hexagonal RbTlS₂ (P6̄m2); DFT (PBEsol); elastic Debye temperature θD 140.4 K
CaTa2O6 (P-31m); DFT (r2SCAN); elastic Debye temperature θD 399.0 K
cubic HfTiMoZn (F4̄3m); DFT (PBEsol); elastic Debye temperature θD 260.2 K
monoclinic Zr₄Pt₄PbGeSn₂ (Cm); PET-OMAD-S (machine-learned potential); elastic Debye temperature θD 279.9 K
rhombohedral YSbO₃ (R3m); DFT (PBEsol); elastic Debye temperature θD 286.0 K
tetragonal WRh (P4/mmm); DFT (r2SCAN); elastic Debye temperature θD 431.0 K
orthorhombic In₅NAs₄ (Imm2); PET-OMat-S (machine-learned potential); elastic Debye temperature θD 242.0 K
orthorhombic Sr₂Mg₂SiGe (Pmc2₁); optPBE-vdW; elastic Debye temperature θD 337.9 K
NaCdClBr2 (P21/m); DFT (PBEsol); elastic Debye temperature θD 141.6 K
tetragonal HfPtNi₂ (P4/mmm); DFT (PBEsol); elastic Debye temperature θD 364.4 K
rhombohedral Nb₂CSb (R3̄m); DFT (PBEsol); elastic Debye temperature θD 328.9 K
orthorhombic Hf₃Ir₆Zn₂Ga (Immm); DFT (PBEsol); elastic Debye temperature θD 290.5 K